- Sc3Zn (Pm-3m): PBEsol (remark: without LO-TO splitting) ω_max(Γ) 271 cm-1
- Zr3Pd5 (P4/mmm), uniaxial [110] strain of +0.75%: PET-OMat-S (machine-learned potential) average volume per atom 18 Å^3/atom